{"compound": "missing O atom near the interface of amorphous ZrO₂ with amorphous SiO₂", "system": "2-coordinated site (all Si) in amorphous SiO₂, 2.7 Å away from interface 2", "method": "HSE06", "remark": "one site in one model; a metastable level; not converged with the cell's size; this method missed its lab check; includes rebonding", "E − EV of amorphous ZrO₂ for the vertical +1 → +2 transition [eV]": 0.77, "energy gained by relaxing the defect in charge state +2 from the geometry of charge state +1 [eV]": 2.80, "mass-weighted displacement ΔQ between charge states +2 and +1 [amu^½ Å]": 12.1}